Calculated properties

Calculations on the initial uptake of bis(ethylcyclopentadienyl)ruthenium after the inhibitor chlorotrimethylsilane (100 Pa; a full layer wherever it stays) on bare Ru(0001) versus methylated amorphous SiO2 (SiOCH model) with 2.8 Si-CH3 per nm² and 1.4 OH per nm² (precursor supplied at 10 Pa) with transition-state theory on rev-vdW-DF2//r2SCAN+rVV10 (no better than guessing on published processes) (remark: this method missed its lab check on sticking probabilities; first steps on ideal surfaces, not a film's selectivity; one patch of a glass that a learned potential made; the slab may have a lower form; this approach missed its lab check on selectivity; uptake on Ru(0001) may be too high; uptake on SiOCH may be too high) yield a log10 of the uptake selectivity for Ru(0001) over SiOCH (ratio of rates) at 250 °C of 17.8 and a log10 of the uptake selectivity for Ru(0001) over SiOCH (ratio of rates) at 350 °C of 15.0.